First-principles data

substitutional Al_Hf in an a-HfO2/a-SiO2 stack between TiN(001) electrodes with an O excess of 1.7 nm⁻², 5.8 Å from the electrode's outer plane at interface 1 (with the amorphous HfO2), in the amorphous HfO2, at a site bonded to 7 O, 8.6×10¹³ per cm²
functional: HSE
remark: one site in one model; the charge is unsure
stable charge state for E_F at the electrode Fermi level: -1 e